First-principles data

With a search for surface states (r²SCAN+rVV10), we obtain for orthorhombic MgBe3Te4 [Pmn2_1] (remark: may differ on a face or cut of like energy) a computed part of the gap that surface states fill of 0.10 eV, a computed reach of filled surface states into the gap of 0.00 eV and a computed reach of empty surface states into the gap of 0.10 eV.
With a search for surface states (r²SCAN), we obtain for monoclinic MgAl4As4Te [P2_1] (remark: may differ on a face or cut of like energy) a computed part of the gap that surface states fill of 0.30 eV, a computed reach of filled surface states into the gap of 0.00 eV and a computed reach of empty surface states into the gap of 0.30 eV.